formula & symmetry & system & functional & remark & log₁₀ c$_{eq}$ (dissolved N atoms per host atom, T = 100 °C) & log₁₀ c$_{eq}$ (dissolved N atoms per host atom, T = 400 °C) & log₁₀ c$_{eq}$ (dissolved N atoms per host atom, T = 800 °C) \\
\hline
Pt & Fm-3m & N trapped at a vacancy, vacancies in equilibrium, under 1 bar of N2, if no compound forms & RPBE on rescaled r2SCAN geometries & not checked against measurements; run without spin, though r2SCAN would give the crystal moments; a site further from the vacancy may bind it more & -40.7 & -24.0 & -16.3 \\
Al & Fm-3m & interstitial N, under 1 bar each of NH3 and H2, if no compound forms & r2SCAN+rVV10 on rescaled r2SCAN geometries & the same calculation in r2SCAN missed its lab check on heats of solution; beyond the dilute limit, so only a formal value & 4.7 & 3.2 & 2.8 \\
Al$_2$Pt & Fm-3m & interstitial N, P_NH$_3$ = P_H$_2$ = 1 bar, solid solution only, compounds not considered & RPBE on rescaled r2SCAN geometries & not checked against measurements; a lower, broken-up form of the interstitial isn't counted & -26.3 & -13.8 & -7.8 \\
Ir & Fm-3m & interstitial N, P_NH$_3$ = P_H$_2$ = 1 bar, solid solution only, compounds not considered & RPBE on rescaled r2SCAN geometries & the same calculation in r2SCAN missed its lab check on heats of solution & -48.4 & -26.3 & -15.9 \\